With r²SCAN, we obtain for LaRh2B2N [I4/mmm] an ε2 at 3 eV excluding the intraband (Drude) term of 19 and an ε2 at 5 eV excluding the intraband (Drude) term of 5.8.